Simulation summary

When the VRb2F2Cl4(110) surface (No. 12) (16.8 Å film) is calculated with HSEsol, the calculated bandgap energy is 3.09 eV.
When the (101) surface of Hf3Si2 (hafnium silicide) (No. 127) (6.4 Å film) is calculated with DFT-r2SCAN, the calculated bandgap energy is 0.00 eV.
When Hf4SiP (P4/mcc) is calculated with DFT-HSE06, the calculated bandgap energy is 0.00 eV.
We ran HSE03 on V3PtN (C2/m) and found that its calculated bandgap energy is 0.00 eV.
We ran r2SCAN+SOC on the (11-20) surface of YCuP (yttrium copper phosphide) (No. 187) (11.7 Å film) and found that its calculated bandgap energy is 0.00 eV.
We ran DFT-PBEsol on NbV2C (niobium vanadium carbide) (No. 63) and found that its calculated bandgap energy is 0.00 eV.
We ran DFT-PBEsol on LiIn2BiSe2 (lithium indium bismuth selenide) (No. 119) and found that its calculated bandgap energy is 0.00 eV.
We ran DFT-r2SCAN on the (11-20) surface of InAl3As2Sb2 (P3m1) (10.6 Å film) and found that its calculated bandgap energy is 1.18 eV.